Simulation summary

1. HgIrBa2N (space group P4/mmm): LDA elastic constant C33 333.1 GPa, elastic constant C44 24.69 GPa, Poisson's ratio (Hill average) 0.308, longitudinal speed of sound in a polycrystal 3.557 km/s, transverse speed of sound in a polycrystal 1.872 km/s, elastic Debye temperature 215.4 K
2. SeBr3 (space group Cm), in the TeBr3 lattice: HSE06+D3 (remark: doubtful) hole mass (harmonic mean over directions) 3.514 m_e
3. PbZnRh4Sc2 (space group R-3m): HSEsol volume 15.4 Å³/atom
4. IrLa2CaO6 (space group R-3): MACE-MPA-0 (machine-learned potential) (remark: without LO-TO splitting) highest zone-center phonon 606 cm-1
5. CuCd5 (space group P4/mmm): PBEsol+SOC density of states within about 0.2 eV of the Fermi level 0.363 states/eV per atom
6. In3Cs3P2 (space group R-3m), in the Cs3Ag3P2 lattice: r²SCAN computed band gap 0.00 eV
7. Ni3Co5Fe2 (space group C2/m): MACE-MPA-0 (machine-learned potential) volume 11.2 Å³/atom
8. GeCO4 (space group I-4): GGA-PBEsol median energy of the optical transitions 10.41 eV, shear modulus (Hill average) 38.32 GPa, Young's modulus (Hill average) 95.00 GPa, elastic constant C11 119.0 GPa, elastic constant C12 2.07 GPa
9. CrPd6Au2 (space group C2/m): MACE-MPA-0 (machine-learned potential) (remark: not the ground state) bulk modulus 146 GPa
10. Al2CuRh (space group P4/mmm): HSEsol computed band gap 0.00 eV
11. Cu2SrSiTe4 (space group I222): PET-OMat-S (machine-learned potential) volume 29.7 Å³/atom
12. Sn4Ag2Cu (space group C2/m): GGA-PBEsol bulk modulus 76 GPa
13. ZrTiN2 (space group C2/m): r²SCAN density of states within about 0.4 eV of the Fermi level 0.387 states/eV per atom
14. Al2MgO4 spinel, uniaxial strain ε = -1.5% along [111]: r²SCAN-L (remark: doubtful: the k-mesh, or the interpolation on it, may be too coarse) onset of strong absorption (10 per μm) 6.471 eV
15. FeCoSi (space group P63/mmc): LDA magnetic moment 0.67 μB/atom
16. Au3Li3Mn2 (space group Pmmm): HSE (remark: not the ground state) magnetic moment 1.17 μB/atom
17. Ca2Sn2SeS3 (space group I4/mmm): HSE computed band gap 0.00 eV
18. NiPd2IrSi4 (space group Pm): SevenNet-l3i5 (machine-learned potential) volume 14.3 Å³/atom
19. ZnNiCl6 (space group R-3): PBEsol+DMFT largest lasting moment of a d shell in the paramagnet 0.000 μB, largest instantaneous moment of a d shell 1.182 μB
20. Sn7Ir2Ca (space group I4/mmm): r²SCAN+rVV10 density of states within about 0.2 eV of the Fermi level 0.372 states/eV per atom
21. C7H6N2O8 (space group C2): HSE06+D3(BJ) (remark: doubtful: it includes the strain energy of another functional's geometry) formation energy -0.46 eV/atom
22. CuBaO2 (space group Cmmm): SevenNet-l3i5 (machine-learned potential) (remark: without LO-TO splitting) highest zone-center phonon 487 cm-1
23. NiAu2Sn4 (space group R-3m): GGA-PBEsol volume 21.6 Å³/atom
24. rock-salt NaCl (space group Fm-3m): GW (G0W0 from PBE) computed smallest direct gap 8.160 eV [lab value: band gap = 8.6 eV (298 K)]
25. In5AlAs2P4 (space group P1), +0.5% biaxial strain in the (010) plane: HSE lattice constant a 7.231 Å, lattice constant b 7.197 Å, lattice constant c 8.034 Å, density 4.709 g/cm³, mean distance to the nearest neighbour 2.493 Å, shortest distance from As to its first shell of neighbours 2.472 Å
26. KYSrSe3 (space group Cmcm): PET-OMAD-S (machine-learned potential) (remark: without LO-TO splitting) highest zone-center phonon 208 cm-1
27. ZnAuY4 (space group P4/mmm): r²SCAN volume 26.9 Å³/atom
28. AlAuB4 (space group P6/mmm), at 6 GPa: MS2 volume 9.1 Å³/atom
29. FeBe5 (space group F-43m), uniaxial strain ε = +3% along [001]: PET-OMat-S (machine-learned potential) energy relative to the unstrained cell 4.082 meV/atom, uniaxial stress, positive in tension 5.375 GPa
30. SnNiCo2 (space group P4/mmm): GAM (remark: doubtful; without LO-TO splitting) highest zone-center phonon 271 cm-1
31. NiYSe3 (space group Pnma): GGA-PBEsol volume 19.4 Å³/atom
32. Cu4Co3Ti3 (space group P3m1): PET-OMat-S (machine-learned potential) (remark: without LO-TO splitting) highest zone-center phonon 275 cm-1